With PBEsol, we obtain for Cr3 P4 (space group Immm, No. 71) an average DOS within approximately ±0.2 eV of the Fermi level of 0.551 states/eV per atom. With LAK, we obtain for CrTiSiC3 (space group P3m1) (remark: doubtful: so small a gap may close between the k-points) a computed band gap of 0.0 eV. Calculations on Co2Pt2PdNi (space group P4mm) (-0.75% biaxial strain in the (001) plane) with PBEsol+SOC yield an average DOS within approximately ±0.2 eV of the Fermi level of 1.119 states/eV per atom, a largest local spin magnetic moment μ_spin of 1.862 μ_B and a largest orbital moment magnitude on any atom of 0.091 μ_B. With r2SCAN+rVV10, we obtain for Ba2 Ga1 Mg4 Sn3 (space group P-4m2, No. 115) (uniaxially strained by +1.5% along [001]) an average DOS within approximately ±0.2 eV of the Fermi level of 0.344 states/eV per atom. Calculations on Hf1 S2 Se2 Ti1 (space group P2/m, No. 10) (in the unit cell of HfZrS2Se2) with rev-vdW-DF2 yield a bulk modulus K of 24 GPa. Calculations on Li2ReS3 (space group R-3c) with r2SCAN yield a V/N of 15 Å³/atom. With r2SCAN, we obtain for Al1 In2 O6 Sc1 (space group C2/m, No. 12) a computed lowest direct band-gap energy E_dir of 2.205 eV. Calculations on Fe1 Ir8 (space group I4/mmm, No. 139) with HSE06 yield an average DOS within approximately ±0.2 eV of the Fermi level of 0.687 states/eV per atom, a near-E_F spin polarization of 14.90 % and a largest local spin magnetic moment μ_spin of 3.578 μ_B. With MS1, we obtain for F3 O1 Pd1 (space group C2/m, No. 12) a computed band gap of 0.0 eV. With PBEsol+DMFT, we obtain for Ta2 Ti2 W3 (space group R-3m, No. 166) a maximum dynamically screened moment of a d shell in the paramagnetic state of 0.162 μ_B, a largest instantaneous d-electron local moment of 1.610 μ_B and a quasiparticle mass enhancement of 1.060. Calculations on Au2 B1 Co1 Mg1 (space group P4/mmm, No. 123) with HSE06 yield a ΔE_f of 0.0 eV per atom. With PBEsol, we obtain for TlGaF6 (space group R-3) (-1.5% biaxial strain in the (0001) plane) a V/N of 13 Å³/atom.